Calculated properties

[r²SCAN+U] denningite-type CuMnTe₄O₁₀: root-mean-square displacement of oxygen along the c axis at 298 K = 0.086 angstrom, u_rms,⊥c(O, 298 K) = 0.122 angstrom